{"compound": "InGaZnO4 quenched into the amorphous state at 270 K ps⁻¹", "system": "O atom (bonded to 2 In, 1 Ga and 1 Zn; 3.44 Å from the defect) at an O vacancy (charge +2; the missing O was bonded to 1 In and 2 Ga; nearest metals Ga at 1.6 Å, Ga at 2.1 Å, In at 2.3 Å, In at 3.3 Å and Zn at 3.6 Å)", "method": "r²SCAN", "remark": "such values missed their lab check; a learned potential made the glass; includes a lasting rearrangement of the glass", "C_Q(¹⁷O) [MHz]": -3.18, "quadrupolar asymmetry parameter η_Q": 0.66}
{"compound": "amorphous In-Zn oxide (In:Zn = 1:3)", "system": "O atom (bonded to 1 In and 3 Zn; 3.13 Å from the defect) at an O vacancy (charge 0; the missing O was bonded to 2 In and 2 Zn; nearest metals Zn at 1.6 Å, Zn at 1.8 Å, In at 1.9 Å, In at 2.8 Å and Zn at 2.9 Å)", "method": "HSE06 on r²SCAN geometries", "remark": "such values missed their lab check; a learned potential made the glass", "C_Q(¹⁷O) [MHz]": 3.63}
{"compound": "amorphous 1:2:1 indium-gallium-zinc oxide", "system": "O atom (bonded to 1 In and 2 Ga at 1.85 to 2.06 Å), defect-free, quenched sample 2", "method": "LAK on r²SCAN geometries", "remark": "such values missed their lab check; a learned potential made the glass", "C_Q(¹⁷O) [MHz]": 5.60}
{"compound": "amorphous 1:1:4 indium-gallium-zinc oxide", "system": "O atom (of a hydroxyl; neighbours Ga at 1.92 Å (which has 4 O), Zn at 2.09 Å (4 O), Zn at 2.14 Å (4 O); H at 1.004 Å; 1.0 Å from the defect) at interstitial H (charge +1; as a hydroxyl; nearest metals Ga at 2.5 Å, Zn at 2.5 Å, Zn at 2.5 Å, Zn at 2.6 Å and Zn at 2.9 Å)", "method": "r²SCAN", "remark": "such values missed their lab check; a learned potential made the glass", "C_Q(¹⁷O) [MHz]": -4.42, "quadrupolar asymmetry parameter η_Q": 0.28}
{"compound": "amorphous In-Zn-O with In:Zn = 2:1", "system": "O atom (bonded to 2 In and 2 Zn; 3.94 Å from the defect) at interstitial H (charge +1; as a hydroxyl; nearest metals Zn at 2.4 Å, Zn at 2.5 Å, In at 2.6 Å, In at 2.7 Å and In at 2.9 Å)", "method": "HSE06 on r²SCAN geometries", "remark": "such values missed their lab check; a learned potential made the glass", "C_Q(¹⁷O) [MHz]": -0.66}
{"compound": "amorphous In-Ga-Zn oxide (In:Ga:Zn = 2:1:2)", "system": "O atom (bonded to 2 Ga and 1 Zn; 3.78 Å from the defect) at interstitial H (charge -1; as H on metal; nearest metals Zn at 1.6 Å, In at 2.1 Å, Zn at 2.5 Å, Ga at 2.5 Å and Zn at 3.2 Å)", "method": "HSE06 on r²SCAN geometries", "remark": "such values missed their lab check; a learned potential made the glass; usually not the lowest form at this charge; includes a lasting rearrangement of the glass", "C_Q(¹⁷O) [MHz]": 4.91}
{"compound": "amorphous In-Ga-Zn oxide (In:Ga:Zn = 1:3:6)", "system": "O atom (bonded to 2 Ga and 2 Zn at 1.92 to 2.03 Å), defect-free, quenched sample 3", "method": "r²SCAN", "remark": "such values missed their lab check; a learned potential made the glass", "C_Q(¹⁷O) [MHz]": -1.95, "quadrupolar asymmetry parameter η_Q": 0.64}
{"compound": "amorphous 2:2:1 indium-gallium-zinc oxide", "system": "O atom (bonded to 2 Ga and 1 Zn; 2.87 Å from the defect) at interstitial H (charge -1; as H on metal; nearest metals Ga at 1.6 Å, In at 2.5 Å, Zn at 3.3 Å, Zn at 3.3 Å and In at 3.3 Å)", "method": "LAK on r²SCAN geometries", "remark": "such values missed their lab check; a learned potential made the glass; usually not the lowest form at this charge", "C_Q(¹⁷O) [MHz]": -3.47}
{"compound": "amorphous 5:1:3 indium-gallium-zinc oxide", "system": "O atom (bonded to 1 In, 1 Ga and 1 Zn; 3.21 Å from the defect) at an O vacancy holding two H (charge +2; as one H on metal and a hydroxyl; the missing O was bonded to 3 In and 1 Ga; nearest metals Ga at 1.8 Å, In at 2.3 Å, In at 2.3 Å, In at 2.3 Å and In at 3.5 Å)", "method": "LAK on r²SCAN geometries", "remark": "such values missed their lab check; a learned potential made the glass", "C_Q(¹⁷O) [MHz]": 4.60}
{"compound": "amorphous In-Zn-O with In:Zn = 1:1", "system": "O atom (bonded to 2 In and 2 Zn; 2.56 Å from the defect) at an O vacancy holding two H (charge +2; as one H on metal and a hydroxyl; the missing O was bonded to 4 In; nearest metals In at 1.9 Å, In at 2.2 Å, In at 2.3 Å, In at 2.3 Å and Zn at 3.5 Å)", "method": "LAK on r²SCAN geometries", "remark": "such values missed their lab check; a learned potential made the glass", "C_Q(¹⁷O) [MHz]": -2.05}
{"compound": "amorphous 1:4:1 indium-gallium-zinc oxide", "system": "O atom (bonded to 3 Ga; 2.95 Å from the defect) at interstitial H (charge -1; as H on metal; nearest metals Ga at 1.6 Å, Ga at 2.5 Å, In at 2.7 Å, Ga at 2.9 Å and Ga at 3.4 Å)", "method": "HSE06 on r²SCAN geometries", "remark": "such values missed their lab check; a learned potential made the glass; usually not the lowest form at this charge", "C_Q(¹⁷O) [MHz]": 5.88}
{"compound": "amorphous Ga-Zn oxide (Ga:Zn = 1:2)", "system": "O atom (bonded to 1 Ga and 2 Zn; 1.70 Å from the defect) at interstitial H (charge +1; as a hydroxyl; nearest metals Ga at 2.4 Å, Zn at 2.5 Å, Zn at 2.5 Å, Zn at 2.6 Å and Zn at 2.8 Å)", "method": "r²SCAN", "remark": "such values missed their lab check; a learned potential made the glass; includes a lasting rearrangement of the glass", "C_Q(¹⁷O) [MHz]": 3.76, "quadrupolar asymmetry parameter η_Q": 0.32}
{"compound": "Ga2O3 with an amorphous structure", "system": "O atom (bonded to 3 Ga; to 4 Ga without the defect; 2.47 Å from the defect) at interstitial H (charge -1; as H on metal; nearest metals Ga at 1.7 Å, Ga at 1.8 Å, Ga at 2.6 Å, Ga at 3.2 Å and Ga at 3.4 Å)", "method": "LAK on r²SCAN geometries", "remark": "such values missed their lab check; a learned potential made the glass; usually not the lowest form at this charge", "C_Q(¹⁷O) [MHz]": 4.05}
{"compound": "amorphous 4:2:3 indium-gallium-zinc oxide", "system": "O atom (bonded to 1 In and 2 Zn at 1.87 to 2.03 Å), defect-free, quenched sample 3", "method": "r²SCAN with semicore states", "remark": "such values missed their lab check; a learned potential made the glass; the sign means little, as η is near 1", "C_Q(¹⁷O) [MHz]": 5.42}
{"compound": "amorphous In-Ga-Zn oxide (In:Ga:Zn = 10:1:1)", "system": "O atom (bonded to 4 In; 3.11 Å from the defect) at an O vacancy (charge 0; the missing O was bonded to 3 In; nearest metals In at 1.3 Å, In at 1.9 Å, In at 2.5 Å, In at 3.6 Å and In at 3.6 Å)", "method": "HSE06 on r²SCAN geometries", "remark": "such values missed their lab check; a learned potential made the glass; includes a lasting rearrangement of the glass", "C_Q(¹⁷O) [MHz]": 2.14}
{"compound": "amorphous In-Ga-Zn oxide (In:Ga:Zn = 1:1:2)", "system": "O atom (bonded to 2 In and 1 Ga; 2.79 Å from the defect) at interstitial H (charge -1; as H on metal; nearest metals Ga at 1.6 Å, Ga at 2.4 Å, In at 2.4 Å, Zn at 2.5 Å and Zn at 3.2 Å)", "method": "LAK on r²SCAN geometries", "remark": "such values missed their lab check; a learned potential made the glass; usually not the lowest form at this charge", "C_Q(¹⁷O) [MHz]": 4.85}
{"compound": "amorphous In-Ga oxide (In:Ga = 1:5)", "system": "O atom (bonded to 2 In and 1 Ga; 3.59 Å from the defect) at an O vacancy (charge 0; the missing O was bonded to 2 In and 2 Ga; nearest metals In at 2.0 Å, In at 2.0 Å, Ga at 2.1 Å, Ga at 2.5 Å and Ga at 3.1 Å)", "method": "HSE06 on r²SCAN geometries", "remark": "such values missed their lab check; a learned potential made the glass", "C_Q(¹⁷O) [MHz]": 5.93}
{"compound": "amorphous 3:1:1 indium-gallium-zinc oxide", "system": "O atom (bonded to 2 In, 1 Ga and 1 Zn; 2.73 Å from the defect) at an O vacancy holding one H (charge -1; as H on metal; the missing O was bonded to 2 In and 1 Zn; nearest metals In at 1.6 Å, In at 2.1 Å, In at 2.2 Å, Zn at 2.6 Å and Zn at 3.1 Å)", "method": "LAK on r²SCAN geometries", "remark": "such values missed their lab check; a learned potential made the glass; it may ionize in a larger cell; metals trap two of the electrons, and in HSE06 such forms are almost never as stable as charge +1", "C_Q(¹⁷O) [MHz]": -1.98}
{"compound": "amorphous In-Ga-Zn oxide (In:Ga:Zn = 2:1:3)", "system": "O atom (bonded to 3 Zn; 3.22 Å from the defect) at an O vacancy (charge 0; the missing O was bonded to 1 In, 1 Ga and 2 Zn; nearest metals Zn at 1.7 Å, In at 1.7 Å, Ga at 2.0 Å, Zn at 2.4 Å and Zn at 3.5 Å)", "method": "HSE06 on r²SCAN geometries", "remark": "such values missed their lab check; a learned potential made the glass; it may ionize in a larger cell; includes a lasting rearrangement of the glass", "C_Q(¹⁷O) [MHz]": 3.14}
{"compound": "amorphous In-Ga-Zn oxide (In:Ga:Zn = 2:1:1)", "system": "O atom (bonded to 1 In and 4 Zn at 2.00 to 2.42 Å), defect-free, quenched sample 4", "method": "HSE06 on r²SCAN geometries", "remark": "such values missed their lab check; a learned potential made the glass", "C_Q(¹⁷O) [MHz]": 1.84}
{"compound": "amorphous In-Ga-O with In:Ga = 3:1", "system": "O atom (bonded to 3 In and 1 Ga; 3.26 Å from the defect) at an O vacancy (charge 0; the missing O was bonded to 2 In and 1 Ga; nearest metals Ga at 1.6 Å, In at 2.2 Å, In at 2.6 Å, Ga at 3.0 Å and In at 3.6 Å)", "method": "r²SCAN", "remark": "such values missed their lab check; a learned potential made the glass", "C_Q(¹⁷O) [MHz]": 4.47, "quadrupolar asymmetry parameter η_Q": 0.58}
{"compound": "amorphous In-Ga-Zn oxide (In:Ga:Zn = 3:1:2)", "system": "O atom (of a hydroxyl; neighbours Zn at 2.05 Å (which has 4 O), In at 2.39 Å (4 O), In at 2.64 Å (6 O); H at 0.977 Å; 0.98 Å from the defect) at interstitial H (charge -1; as a hydroxyl; nearest metals Zn at 2.3 Å, Zn at 2.5 Å, In at 2.6 Å, In at 2.6 Å and In at 2.9 Å)", "method": "LAK on r²SCAN geometries", "remark": "such values missed their lab check; a learned potential made the glass; it may ionize in a larger cell; metals trap two of the electrons, and in HSE06 such forms are almost never as stable as charge +1", "C_Q(¹⁷O) [MHz]": -5.99, "quadrupolar asymmetry parameter η_Q": 0.63}
{"compound": "amorphous 1:3:2 indium-gallium-zinc oxide", "system": "O atom (bonded to 3 Ga and 1 Zn; to 2 Ga and 1 Zn without the defect; 2.51 Å from the defect) at an O vacancy holding two H (charge 0; as two H on metals; the missing O was bonded to 2 Ga and 1 Zn; nearest metals Ga at 1.9 Å, Ga at 2.0 Å, Zn at 2.2 Å, Ga at 3.1 Å and Ga at 3.2 Å)", "method": "HSE06 on r²SCAN geometries", "remark": "such values missed their lab check; a learned potential made the glass", "C_Q(¹⁷O) [MHz]": -4.41}
{"compound": "amorphous 3:2:1 indium-gallium-zinc oxide", "system": "O atom (bonded to 2 In and 1 Zn at 2.06 to 2.08 Å), defect-free, quenched sample 1", "method": "LAK on r²SCAN geometries", "remark": "such values missed their lab check; a learned potential made the glass", "C_Q(¹⁷O) [MHz]": 4.13}